Q: What does transition-state theory with Eckart tunneling on PW6B95-D3(BJ)//ωB97X-D3(BJ) give for the gas-phase reaction SiCl(CH3)3 + SiH3OH → Si(CH3)3(OSiH3) + HCl (second reactant: a molecular model of a lone silanol, in its smallest model; surface modeled: silica) (remark: not checked against measurements)?
A: The decadic logarithm of the reaction rate constant in cm³ per molecule per second at 100 °C in the high-pressure limit is -29.6, the decadic logarithm of the reaction rate constant in cm³ per molecule per second at 200 °C in the high-pressure limit is -26.5, the decadic logarithm of the reaction rate constant in cm³ per molecule per second at 300 °C in the high-pressure limit is -24.5 and the decadic logarithm of the reaction rate constant in cm³ per molecule per second at 400 °C in the high-pressure limit is -23.0.

Q: What does r2SCAN+rVV10 give for the removal of one surface atom as AlCl(g) on initially bare Al(110), after adsorbing 17.8 Cl per nm² (0.90 nm² cell) (remark: not checked against measurements; a rebuilt layer, which a real surface needn't reach; an upper bound)?
A: The removal energy at the easiest site found, with any ligands taken from the surface is 2.79 eV.

Task: estimate the DD-RSH-CAM result for a W interstitial defect in trigonal LN.
Answer: nearest-neighbour W–O distance, charge state +1 2.03 Å and nearest-neighbour W–O distance, charge state 0 2.09 Å

Q: What does rev-vdW-DF2//r2SCAN+rVV10 give for the reaction Zr(NMe2)* + 3 F* → Zr vacancy + ZrF3(NMe2)(g) at a top Zr atom (originally bonded to 6 F) on β-ZrF4(-111) (1.80 nm² cell) (remark: not checked against measurements)?
A: The energy cost of releasing the etch product from the surface into the gas phase is 2.34 eV.

Task: estimate the PBEsol (partly with r2SCAN force constants) + T-matrix and Boltzmann transport result for Mn on C's site in 3C-SiC (F-43m) (charge +1, 2 unpaired electrons, Mn relaxed off the site, like an interstitial beside a vacancy, no free-carrier scattering, 1e20 defects/cm³, 300 K, relaxation-time approximation) (remark: the same calculation in r2SCAN missed its lab check on dopants that give free carriers; the defect's scattering is probably a little low; leaves out scattering by the defect's spin or reorientation; may not be converged in the phonon mesh; from a small supercell, whose images affect the defect strongly).
Answer: frequency up to which the spectral thermal conductivity integrates to 50% of κ_lat 1.8 THz and phonon mean free path at 50% cumulative thermal conductivity 2900 nm

Task: estimate the hybrid DFT (HSE06) result for the Ge adatom defect in free-standing monolayer MoS2 (2H phase) (remark: not checked against measurements).
Answer: binding energy of the free neutral atom to the sheet (positive if bound) 0.93 eV

Task: estimate the r2SCAN ΔSCF on r2SCAN+rVV10 geometries result for a C atom (in C4H12N2Si; bonded to 3 H and N; one of 4 alike) of reacted SiH2(NMe2)2 (split into C4H12N2Si (on Rh) and 2 × H (on Rh)) on bare Rh(111) (coverage 1.01 per nm²) (remark: not checked against measurements; other products may be lower; the hole is probably overscreened in this small cell; a charge-transfer final state, so the main line may lie higher).
Answer: core-level C 1s binding-energy shift (relative to C bonded to 3 H and N in gaseous SiH2(NMe2)2, after adding the adsorbate-free surface's work function) 0.03 eV and final-state (screening) part of the C 1s shift (relative to C bonded to 3 H and N in gaseous SiH2(NMe2)2, after adding the adsorbate-free surface's work function) -1.54 eV

Q: What does DD-PBE0 give for N on O's site in amorphous In-Ga-Zn oxide (In:Ga:Zn = 1:2:1) (at an O site originally bonded to Ga at 1.84 Å, Ga at 1.93 Å, In at 2.10 Å, Zn at 2.30 Å) (remark: a learned potential made the glass; not checked against measurements, and a related check on crystals missed; a single hole may be bound too weakly; one site in one model)?
A: The effective correlation energy U_eff is -1.18 eV.